InAlAsBi (space group R3m) by PET-OMAD-S (machine-learned potential) => single-crystal elastic constant C44 18.28 GPa, VRH Poisson's ratio 0.305, longitudinal wave velocity of the polycrystalline aggregate 3.554 km/s, transverse sound velocity v_t of the polycrystalline aggregate 1.880 km/s, Debye temperature from elastic constants 201.5 K
W6RhPt (space group P4/mmm), Au substituting for Pt, 1 in 4 by MACE-MPA-0 (machine-learned potential) => substitution energy 1.37 eV